## Sr3ZnO (space group Pm-3m)
HSE06 results
formation energy: -1.08 eV per atom

## Ta2Se5 (tantalum selenide) (space group C2/c)
HSE06 results
formation energy: -0.61 eV per atom

## NbMo3S2Se6 (space group P3m1)
vdW-DF3-opt2 results
formation energy: -0.82 eV per atom

## Sn2GeSi (space group C2)
PET-OMat-S (machine-learned potential) results
formation energy: 0.08 eV per atom

## Nb-Ir-Ni compound Nb3IrNi2 (space group P4/mmm)
LDA results
formation energy: -0.28 eV per atom

## Ca2SeF2 (space group I4/mmm)
HSE06 results
formation energy: -3.26 eV per atom

## Ru3As2 (ruthenium arsenide) (space group P-3m1)
RPA@r²SCAN results
formation energy: -0.10 eV per atom

## GaAl4P5 (space group R3m)
PBEsol results
formation energy: -0.54 eV per atom

## Hf-Ti-Mn-Au compound HfTiMnAu (space group P4mm)
vdW-DF-cx results
formation energy: -0.40 eV per atom

## CdHg2Te3 (cadmium mercury telluride) (space group Cmc21)
SevenNet-l3i5 (machine-learned potential) results
formation energy: -0.27 eV per atom

## Ti4GaSnN2 (titanium gallium tin nitride) (space group P-6m2)
MACE-MPA-0 (machine-learned potential) results
formation energy: -1.18 eV per atom

## Ba3BrCl5 (space group Amm2)
MS2 results
remark: doubtful: it includes the strain energy of another functional's geometry
formation energy: -2.67 eV per atom

## GeSbTe3 (space group P21/m)
r²SCAN+rVV10 results
formation energy: -0.06 eV per atom

## Hf3NbCN3 (space group Pm-3m)
OFR2 results
formation energy: -1.62 eV per atom

## Zn-Sn compound ZnSn2 (space group C2/m)
PBEsol results
formation energy: 0.09 eV per atom

## Zr3WSi2 (zirconium tungsten silicide) (space group Fmm2)
TM results
formation energy: -0.72 eV per atom